Simulation summary

formula  space group  method  result
BaGe2S4  C2  r²SCAN  ρ 3.75 g/cm3; energy above the convex hull of competing phases 71 meV atom⁻¹; cohesion energy 4.06 eV atom⁻¹
La2RhSn4  Amm2  r²SCAN  average volume per atom 27.1 Å^3/atom
Tl2HgO2  C2/m  r2SCAN+rVV10  shear modulus 11 GPa; E-modulus 29 GPa
CsIn2SbO6  C2/m  HSE06  calculated band-gap energy 4.01 eV